## Hf2CoN [Cmcm], -2.4% uniaxial strain along [010]
hybrid DFT (HSE06) results
volume: 13.6 Å³/atom

## cubic TiNb₂V [F4̄3m]
DFT-PBEsol results
volume: 16.1 Å³/atom

## orthorhombic BaSr₃SSe₃ [Pmmm]
DFT (r2SCAN) results
volume: 31.5 Å³/atom

## La3LuS6 [P3m1]
hybrid DFT (HSE06) results
volume: 25.6 Å³/atom

## monoclinic InGa₃As₃N [Pm], +3.6% uniaxial strain along [001]
r2SCAN+D3(BJ)-ATM results
volume: 20.9 Å³/atom

## triclinic Ca₄ZnHg₃As₄ [P1]
hybrid DFT (HSE06) results
volume: 25.2 Å³/atom

## Cd3Zn2Se2Te3 [Imm2], +1% biaxial strain in the (010) plane
PET-OMat-S (machine-learned potential) results
volume: 31.2 Å³/atom

## cubic PtPdAl₂ [Fm3̄m]
DFT (r2SCAN) results
volume: 14.3 Å³/atom